When a surface O atom (bonded to H and Al, and to B of the adsorbate; 0.6 Å below the adsorbate-free surface's top heavy atom) beside intact adsorbed BMe3 on amorphous Al2O3 with 7.2 OH per nm² (coverage 0.90 per nm²) is calculated with HSE06 ΔSCF on r²SCAN+rVV10 geometries (remark: its lab check passed, but had no case like this; one small patch, and a learned potential made the glass; the surface is metastable, as it has a lower form), the O 1s core-level binding energy (CLBE, from the surface's pre-adsorption vacuum level, aligned to one measured peak) is 537.32 eV and the XPS chemical shift of O 1s from the substrate component is 1.33 eV.
When an O atom (bonded to C and Si; one of 2 alike) of gaseous dimethoxydimethylsilane (SiMe2(OMe)2) (in the isolated-molecule limit) is calculated with PBEsol ΔSCF on r²SCAN+rVV10 geometries, the E_B(O 1s) (E_vac = 0, calibrated to one experimental line) is 537.80 eV and the O 1s core-level shift with respect to O bound to 2 H atoms in gaseous H2O is -2.10 eV.
We ran HSE06 ΔSCF on r²SCAN+rVV10 geometries on an O atom (bonded to C and Si, and to Si of the surface) of intact adsorbed SiMe3(OEt) on dried amorphous SiO2, with strained, exposed Si and 1.4 free OH per nm² (coverage 0.69 per nm²) (remark: its lab check passed, but had no case like this; one small patch, and a learned potential made the glass; the surface is metastable, as it has a lower form) and found that its O 1s core-level binding energy (CLBE, from the surface's pre-adsorption vacuum level, aligned to one measured peak) is 539.59 eV and its XPS chemical shift of O 1s from the substrate component is 1.43 eV.
We ran r²SCAN ΔSCF on r²SCAN+rVV10 geometries on an O atom (bonded to H and C, and to Mo of the surface) of intact adsorbed BuOH on bare Mo(110) (coverage 0.89 per nm²) (remark: its lab check passed, but had no case like this) and found that its O 1s BE (vs. E_F, one-point calibration to experiment) is 533.51 eV.
We ran r²SCAN ΔSCF on r²SCAN+rVV10 geometries on a surface O atom (bonded to 2 Hf, and to Mo of the adsorbate; 1.7 Å below the adsorbate-free surface's top heavy atom) beside intact adsorbed MoOCl4 on HfO2 (amorphous, 6.7 surface OH per nm²) (0.84 nm⁻² coverage) (remark: its lab check passed, but had no case like this; one small patch, and a learned potential made the glass; at best metastable, as a reacted form is lower; a bond of the surface opens) and found that its O 1s core-level binding energy (CLBE, from the surface's pre-adsorption vacuum level, aligned to one measured peak) is 535.74 eV, its XPS chemical shift of O 1s from the substrate component is 1.39 eV, its initial-state contribution to the substrate-referenced oxygen 1s binding-energy shift is 1.82 eV and its ΔBE_final(O 1s) vs. substrate peak is -0.43 eV.
When an O atom (in C5H7CuO2; bonded to C and Cu) of the adsorbed product of the step Cu(acac)2 → Cu(acac)* + acac* on bare Ru(0001) (coverage 0.99 per nm²) is calculated with PBEsol ΔSCF on r²SCAN+rVV10 geometries (remark: its lab check passed, but had no case like this; the product may have lower forms), the O 1s BE (vs. E_F, one-point calibration to experiment) is 531.22 eV.
We ran r²SCAN ΔSCF on r²SCAN+rVV10 geometries on a surface O atom (bonded to 2 H and Zr; donating an H bond to S; 0.5 Å above the adsorbate-free surface's top heavy atom) beside reacted BuSH (split into C4H9S (on Zr) and H (on O)) on hydroxylated m-ZrO2(-111) at a bridging OH coverage of 4.5 nm⁻² (0.75 nm⁻² coverage) (remark: its lab check passed, but had no case like this; other products may be lower) and found that its O 1s core-level binding energy (CLBE, from the surface's pre-adsorption vacuum level, aligned to one measured peak) is 537.91 eV, its XPS chemical shift of O 1s from the substrate component is 3.25 eV, its initial-state contribution to the substrate-referenced oxygen 1s binding-energy shift is 1.66 eV and its ΔBE_final(O 1s) vs. substrate peak is 1.59 eV.
When an O atom (bonded to 2 W at 2.03 to 2.17 Å and 2 Zr at 2.13 to 2.20 Å; 2.4 Å from the defect's centre; 1.5 Å outside the electrode's outer plane that the polarization points towards) at interstitial H (0.4 Å outside the electrode's outer plane that the polarization points towards) in a stack of W(001)/orthorhombic Hf0.5Zr0.5O2/W(001) stack with 6.0 extra O atoms per nm² is calculated with LAK ΔSCF on r²SCAN geometries (remark: atoms' shifts narrowly missed their lab check; one small model of the interface; the stack has a lower, rebuilt form; the oxide's binding energies are probably too high), the O 1s BE (vs. E_F, calibrated to one measured line) is 530.68 eV.